{"compound": "zinc indium sulfide", "space_group": "P63mc", "experiment": "ZnIn2S4 (layered hexagonal): density = 4.38 g/cm³", "method": "r2SCAN+rVV10", "calculated density [g/cm^3]": 4.42, "formation energy with respect to competing phases [meV/atom]": 79, "cohesion energy [eV/atom]": 3.51}
{"compound": "Cs2Mn4Sb3H", "space_group": "Amm2", "method": "r2SCAN+rVV10", "calculated density [g/cm^3]": 4.80, "formation energy with respect to competing phases [meV/atom]": 88, "cohesion energy [eV/atom]": 2.91}
{"compound": "TlP", "space_group": "P21/c", "method": "r2SCAN+rVV10", "calculated density [g/cm^3]": 7.36, "formation energy with respect to competing phases [meV/atom]": 55, "cohesion energy [eV/atom]": 2.94, "density of states at the Fermi level [per eV per atom]": 0.14}
{"compound": "CsYCoS3 (cesium yttrium cobalt sulfide)", "space_group": "Cmcm", "method": "r2SCAN+rVV10", "calculated density [g/cm^3]": 3.97, "formation energy with respect to competing phases [meV/atom]": -1, "cohesion energy [eV/atom]": 4.84}
{"compound": "calcium molybdate", "space_group": "Cmcm", "experiment": "CaMoO4 (powellite, I41/a): density = 4.23 g/cm³ (specific gravity of mineral)", "method": "r²SCAN", "calculated density [g/cm^3]": 3.78, "formation energy with respect to competing phases [meV/atom]": 78, "cohesion energy [eV/atom]": 5.86}
{"compound": "molybdenum trifluoride", "space_group": "P4/mmm", "experiment": "MoF3 (hexagonal, R-3c): density = 4.64 g/cm³ (298 K)", "method": "r²SCAN", "calculated density [g/cm^3]": 3.68, "cohesion energy [eV/atom]": 4.64}
{"compound": "La2EuO3I3", "space_group": "Pmmn", "method": "r²SCAN", "calculated density [g/cm^3]": 5.84, "formation energy with respect to competing phases [meV/atom]": 11, "cohesion energy [eV/atom]": 5.35}
{"compound": "LiScGeO4", "space_group": "Pnma", "method": "r²SCAN", "calculated density [g/cm^3]": 3.95, "formation energy with respect to competing phases [meV/atom]": 5, "cohesion energy [eV/atom]": 5.67}
{"compound": "Ruddlesden-Popper Sr3Fe2O6", "method": "r2SCAN+U", "calculated density [g/cm^3]": 5.14, "formation energy with respect to competing phases [meV/atom]": -19}
{"compound": "EuIrSb (europium iridium antimonide)", "space_group": "I41md", "method": "r²SCAN", "calculated density [g/cm^3]": 10.20, "formation energy with respect to competing phases [meV/atom]": 77, "cohesion energy [eV/atom]": 4.69, "density of states at the Fermi level [per eV per atom]": 0.94}
{"compound": "Ra2LaOsO6 (radium lanthanum osmium oxide)", "space_group": "P63mc", "method": "r²SCAN", "calculated density [g/cm^3]": 8.16, "formation energy with respect to competing phases [meV/atom]": 85, "cohesion energy [eV/atom]": 5.75}
{"compound": "magnesium tetraphosphide", "space_group": "C2/c", "experiment": "MgP4 (CdP4 type, P21/c): density = 2.56 g/cm³ (powder, directly measured density)", "method": "r2SCAN+rVV10", "calculated density [g/cm^3]": 2.53, "cohesion energy [eV/atom]": 3.53}